Calculated properties

* Co3Ni (P4/mmm): PET-OMat-S (machine-learned potential) G_VRH 96.29 GPa, VRH Young's modulus 243.5 GPa, Hill-averaged Poisson ratio 0.264, speed of sound (longitudinal, polycrystalline) 5.770 km s⁻¹, transverse wave speed cT in a polycrystalline solid 3.266 km s⁻¹, Debye temperature from elastic wave velocities 488.8 K
* tetragonal TiTaBa2O6 (P4/mmm, no. 123): MACE-MPA-0 (machine-learned potential) G_VRH 86.65 GPa, VRH Young's modulus 216.8 GPa, c11 292.2 GPa, c12 99.24 GPa, c13 87.53 GPa, c33 199.8 GPa
* cubic RuMo15 (Pm-3m, no. 221): PET-OMat-S (machine-learned potential) G_VRH 107.2 GPa, VRH Young's modulus 280.9 GPa, c11 417.7 GPa, c12 160.3 GPa, c44 94.89 GPa, Hill-averaged Poisson ratio 0.310
* ZrOsCoGa (F-43m), on the lattice of ZrFeCoGa: PET-OMat-S (machine-learned potential) G_VRH 96.83 GPa, VRH Young's modulus 260.1 GPa, c11 375.3 GPa, c12 225.9 GPa, c44 115.2 GPa, Hill-averaged Poisson ratio 0.343
* trigonal SnGe5Se5Te (P3m1, no. 156): PET-MAD-S 1.6 (machine-learned potential) G_VRH 20.39 GPa, VRH Young's modulus 49.78 GPa, c11 78.56 GPa, c12 20.35 GPa, c13 23.14 GPa, c33 24.52 GPa
* tetragonal AuPt2Sc (P4/mmm, no. 123): PET-OMAD-S (machine-learned potential) G_VRH 83.06 GPa, VRH Young's modulus 216.6 GPa, c11 266.4 GPa, c12 137.3 GPa, c13 144.2 GPa, c33 274.7 GPa
* triclinic ordered Zn0.5Cd0.5P4 (P-1, no. 2): PET-MAD-S 1.6 (machine-learned potential) G_VRH 31.04 GPa, VRH Young's modulus 79.67 GPa, Hill-averaged Poisson ratio 0.283, speed of sound (longitudinal, polycrystalline) 5.317 km s⁻¹, transverse wave speed cT in a polycrystalline solid 2.923 km s⁻¹, Debye temperature from elastic wave velocities 360.7 K
* pyrochlore Ta2Ca2O7: PBEsol G_VRH 102.2 GPa, VRH Young's modulus 251.7 GPa, c11 275.4 GPa, c12 96.94 GPa, c44 111.8 GPa
* CrRh2 (Pnma): MACE-MPA-0 (machine-learned potential) G_VRH 117.2 GPa, VRH Young's modulus 299.2 GPa, Hill-averaged Poisson ratio 0.277, speed of sound (longitudinal, polycrystalline) 5.969 km s⁻¹, transverse wave speed cT in a polycrystalline solid 3.315 km s⁻¹, Debye temperature from elastic wave velocities 463.0 K
* rhombohedral CBrN (R3m, no. 160), in the CIN lattice: r2SCAN+D3(BJ) G_VRH 2.66 GPa, VRH Young's modulus 6.04 GPa, c11 3.26 GPa, c12 0.33 GPa, c13 -1.12 GPa
* cubic RuScRb2O6 (Fm-3m, no. 225): MACE-MPA-0 (machine-learned potential) G_VRH 66.58 GPa, VRH Young's modulus 169.4 GPa, c11 216.8 GPa, c12 77.25 GPa, c44 64.52 GPa, Hill-averaged Poisson ratio 0.272
* alpha-O, starting from the C2/m structure: rVV10 G_VRH 1.88 GPa, VRH Young's modulus 5.04 GPa, maximum spin magnetic moment on a single atom 0.644 Bohr magnetons, Hill-averaged Poisson ratio 0.343
* trigonal V2Ta3CN4 (P3m1, no. 156): PET-OMat-S (machine-learned potential) G_VRH 205.0 GPa, VRH Young's modulus 506.9 GPa, c11 598.4 GPa, c12 167.8 GPa, c13 152.3 GPa, c33 750.0 GPa
* Mn5Ni (P-62m): SevenNet-l3i5 (machine-learned potential) G_VRH 79.36 GPa, VRH Young's modulus 221.4 GPa, c11 470.0 GPa, c12 322.3 GPa, c13 261.6 GPa, c33 535.9 GPa
* monoclinic BiNb2N6 (C2/m, no. 12): MACE-MPA-0 (machine-learned potential) (remark: doubtful: it relaxed to a cell whose proportions differ from the given one's by over 8%) G_VRH 31.19 GPa, VRH Young's modulus 85.74 GPa, Hill-averaged Poisson ratio 0.374, speed of sound (longitudinal, polycrystalline) 4.956 km s⁻¹, transverse wave speed cT in a polycrystalline solid 2.220 km s⁻¹, Debye temperature from elastic wave velocities 309.7 K
* orthorhombic NiAu6Co2 (Fmmm, no. 69): EAM (force field) G_VRH 40.22 GPa, VRH Young's modulus 111.9 GPa, Hill-averaged Poisson ratio 0.391, speed of sound (longitudinal, polycrystalline) 3.662 km s⁻¹, transverse wave speed cT in a polycrystalline solid 1.552 km s⁻¹, Debye temperature from elastic wave velocities 211.8 K